Computed values

Compound & Space group & System & Method & Density of states within about 0.4 eV of the Fermi energy [states/eV per atom] \\
\hline
Ca2SnPCl3 & No. 123 & neutral chlorine vacancy (VCl) (next to 2 Ca and 2 Sn), 28-atom simulation cell & DFT (PBE) & 0.124 \\
InGaSb$_{2}$ & Cm & point defect V$_{Sb}^{×}$ (next to 4 In and 2 Sb), supercell of 32 atoms & DFT (PBEsol) & 0.434 \\